Computed values

Formula; Case; Theory; Remark; Common logarithm of the forward rate coefficient in s⁻¹, with zero-point correction, at 125 °C; Common logarithm of the forward rate coefficient in s⁻¹, with zero-point correction, at 400 °C
a Si dangling bond (backed by three O) near the interface of SiO2 on Si(001) (model 2); 2.6 Å into the amorphous SiO2 from interface 1, total charge 0, reaction: Si• + H2 → Si-H + H; HSE06 + transition-state theory with a kT/h prefactor; "one path at one site in one model; the reactants have a lower arrangement; this method missed its lab check"; 9.3; 11.0